Computed values

At the PBE0-D3(BJ) level, the gas-phase reaction Sn(iPrCp)2 → Sn(iPrCp) + iPrCp (remark: not checked against measurements) shows a bond dissociation enthalpy (BDE) at 298 K of 261.2 kJ mol⁻¹ and an entropy of reaction at 298 K and 1 bar of 223 J/(mol K).

At the harmonic transition-state theory on RPBE//rev-vdW-DF2 level, the decomposition of surface-bound SiH₃SiH₂SiH₂ to surface-bound SiH₂SiH₂ and SiH₃ on silicon-terminated NiSi₂(111) shows a base-10 logarithm of the forward reaction rate constant in s⁻¹ at 200 °C of 1.4, a base-10 logarithm of the forward reaction rate constant in s⁻¹ at 300 °C of 3.2, a base-10 logarithm of the forward reaction rate constant in s⁻¹ at 400 °C of 4.6 and a log10 of the reverse rate coefficient in s⁻¹ per surface site at 300 °C, for unit coverages of the reacting species of -3.2.

At the scalar-relativistic Hartree-Fock level, a single gas-phase pair of neutral Sb and Bi atoms (lowest electronic state found, classical scattering by the repulsive part of the potential, by centre-of-mass energy) (remark: not checked against measurements) shows a momentum-transfer cross section at 100 eV of 6.20 Å², a momentum-transfer cross section at 300 eV of 4.06 Å², a momentum-transfer cross section at 1000 eV of 2.37 Å² and a momentum-transfer cross section at 3000 eV of 1.32 Å².

At the LAK ΔSCF on r2SCAN geometries level, a Ga atom (with a share of the trapped electrons; neighbours O at 1.86, 1.88 and 1.88 Å; nearest metal In at 2.70 Å; 3.15 Å from the defect) at interstitial H (charge -1; as a hydroxyl; nearest metals In at 2.4 Å, In at 2.5 Å, Zn at 2.6 Å, Zn at 2.8 Å and Ga at 3.1 Å) in underdense amorphous InGaZnO₄ of density 5.24 g/cm³ (remark: not checked against measurements; a learned potential made the glass; metals trap two of the electrons, and in HSE06 such forms are almost never as stable as charge +1; includes a lasting rearrangement of the glass; without the cell's charged background, about 0.2 eV higher per unit of positive charge) shows a Ga 2p core-level shift (CLS) from the mean Ga binding energy in the pristine film of -0.77 eV.